First-principles data

Ga2In5As2Sb5 (space group R3m) by revTPSS (remark: doubtful: it includes the strain energy of another functional's geometry) => energy of formation -0.07 eV per atom
ordered SrTe0.6S0.2Se0.2 (space group Cm) by optB88-vdW (remark: doubtful: it includes the strain energy of another functional's geometry) => energy of formation -2.01 eV per atom
AgPS3 (space group Immm) by PET-OMAD-S (machine-learned potential) => energy of formation 0.00 eV per atom
ordered Mg1.5Hg0.5MnS3 (space group P3m1) by optB86b-vdW (remark: not the ground state; doubtful: it includes the strain energy of another functional's geometry) => energy of formation -0.98 eV per atom
Fe3PbGe2 (iron lead germanide) (space group P-6m2) by DFT-LDA (remark: doubtful: it includes the strain energy of another functional's geometry) => energy of formation 0.18 eV per atom
Fe2AlSi2 (iron aluminum silicide) (space group P-3m1) by OFR2 => energy of formation -0.28 eV per atom
Fe-Pt-Ni compound FePtNi (space group I4mm) by HSE (remark: doubtful: it relaxed to a cell whose proportions differ from the given one's by over 8%) => energy of formation -0.37 eV per atom
magnesium metaphosphate (space group C2/m) by optB88-vdW => energy of formation -2.37 eV per atom
HfInSe (hafnium indium selenide) (space group P4/nmm) by SCAN => energy of formation -0.72 eV per atom
Zr2As (zirconium arsenide) (space group I4/mmm) by MS2 (remark: doubtful: it includes the strain energy of another functional's geometry) => energy of formation -0.99 eV per atom
Ca2OsO6 (calcium osmium oxide) (space group P-3) by r2SCAN+D3(BJ)-ATM (remark: doubtful: it includes the strain energy of another functional's geometry) => energy of formation -2.08 eV per atom
ordered Sr0.75Ca0.25Te (space group Cmmm) by GGA-PBEsol => energy of formation -1.70 eV per atom
Pb2CdSnS4 (lead cadmium tin sulfide) (space group Pmm2) by PET-MAD-S 1.6 (machine-learned potential) => energy of formation -0.62 eV per atom
HgZn2SeTe2 (space group Imm2) by r²SCAN => energy of formation -0.50 eV per atom
Zr2CoAs4 (zirconium cobalt arsenide) (space group P-4m2) by PET-OMat-S (machine-learned potential) => energy of formation -0.72 eV per atom
SrCuAs (strontium copper arsenide) (space group P63/mmc) by PET-OMat-S (machine-learned potential) => energy of formation -0.80 eV per atom
Ta2SiC (space group P63/mmc) by MACE-MPA-0 (machine-learned potential) => energy of formation -0.55 eV per atom
Al3Ge (aluminum germanide) (space group Pm-3m) by GGA-PBEsol => energy of formation 0.07 eV per atom
Ta-W-Ag compound TaW3Ag2 (space group Cmmm) by rVV10 (remark: doubtful: it includes the strain energy of another functional's geometry) => energy of formation 0.36 eV per atom
ordered HfS1.5Te0.5 (space group Pm) by PET-OMat-S (machine-learned potential) (remark: doubtful: it includes the strain energy of another functional's geometry) => energy of formation -1.39 eV per atom
ZrNbSi2As2 (space group P4mm) by GGA-PBEsol => energy of formation -0.77 eV per atom
Ba-Sr-Au compound Ba2SrAu (space group P4/mmm) by r²SCAN => energy of formation -0.40 eV per atom
ordered Cs0.5K0.5LiTe (space group P4mm) by GGA-PBEsol => energy of formation -1.06 eV per atom
LuAuSSe (space group R-3m) by DFT-LDA => energy of formation -1.07 eV per atom
tetraarsenic pentasulfide (space group P21) by r2SCAN+D3(BJ)-ATM => energy of formation -0.18 eV per atom
GaPSiSe (space group P3m1) by PBEsol+D3(BJ) => energy of formation -0.27 eV per atom
W2Ni4Al3Ge3 (tungsten nickel aluminum germanide) (space group I4/mmm) by r²SCAN => energy of formation -0.08 eV per atom
NbWC (niobium tungsten carbide) (space group P3m1) by RPA@r2SCAN => energy of formation -0.34 eV per atom
K2HfF4Br2 (space group C2/m) by HSE (remark: doubtful: it includes the strain energy of another functional's geometry) => energy of formation -2.99 eV per atom
ordered Mg0.5Cd0.5O (space group I-42d) by GGA-PBEsol => energy of formation -1.82 eV per atom
NbTiPd2Cu2Al2 (space group P-4m2) by MS-PBEl => energy of formation -0.51 eV per atom
Sr4NiPtZn2N2 (space group I4/mmm) by HSE => energy of formation -0.32 eV per atom